First-principles data

Crystal; Symmetry; System; Theory; D(E) averaged from about 0.4 eV below to about 0.4 eV above EF [states/eV per atom]
trigonal Sn2CuNi8Au; P3m1; -; HSE06 hybrid DFT; 0.533
monoclinic purple tungsten oxide (W18O49); P2/m; +1.5% biaxial strain in the (001) plane, other dimensions held; optB86b-vdW; 0.194